Calculated properties

According to HSE06, BiAuK2 (space group Cmcm) has a theoretical energy band gap of 1.4 eV. According to r2SCAN, MnTi4N2 (space group Cmcm) has a theoretical energy band gap of 0.0 eV.